DFT results

ZnAl2ZrN4 [#6], P = 6 GPa; MACE-MPA-0 (machine-learned potential); volume: 11.9 Å³ per atom
ordered GaP0.8As0.2 [#44], constrained to the In5P4As lattice; PBE; theoretical band gap: 0.00 eV; vs experiment: unstrained GaP0.8As0.2 (alloy, F-43m): band gap 2.06 eV (polycrystal, indirect, photovoltaic and luminescence)
CrGaS2Br2, atomically thin sheet; MACE-MPA-0 (machine-learned potential); mean in-plane Young's modulus of the sheet: 56.85 N/m
Zn5Se2Te3 [R3m], -1.2% biaxial strain in the (0001) plane; PBEsol; energy relative to the unstrained cell: 2.828 meV/atom; mean in-plane stress, positive in tension: -1.387 GPa
RuNbO4 [#65], P = 5 GPa; BLYP; magnetic moment: 0.06 μB per atom
HfPtS4 [#10]; rev-vdW-DF2; electron effective mass: 0.42 electron masses
Ba2SrCaTi4O12 [#139], (110) biaxial strain, ε = -1%; PET-OMat-S (machine-learned potential); energy relative to the unstrained cell: 2.525 meV/atom; mean in-plane stress, positive in tension: -3.259 GPa
RuPt [#123], (001) biaxial strain, ε = -1.6%; PET-OMAD-S (machine-learned potential); volume: 13.9 Å³ per atom